Simulation summary

| crystal | space group | system | functional | result |
|---|---|---|---|---|
| Al2 Hf2 Ir2 Os4 Si1 Zr1 | P-3m1, No. 164 | - | r2SCAN meta-GGA | formation energy -0.74 eV per atom |
| Ge1 Sc2 | Pnma, No. 62 | - | r2SCAN meta-GGA | magnetic moment per atom 0.00 Bohr magnetons per atom |
| As1 Se2 | C2, No. 5 | (001) facet | band alignment in G0W0 (on r²SCAN's bands) | IP (G0W0) 5.56 eV; EA (G0W0) 4.33 eV; G0W0 valence band offset (hole barrier) from CdTe at the most stable surface -0.73 eV; limiting band-offset barrier for carriers from CdTe (G₀W₀) -0.73 eV; G0W0 conduction band offset relative to CdTe for the most stable surface 0.15 eV |
| Al12 Ba1 Cd4 S12 Se9 | Cm, No. 8 | - | r²SCAN+rVV10 | volume per atom 24.0 A^3/atom |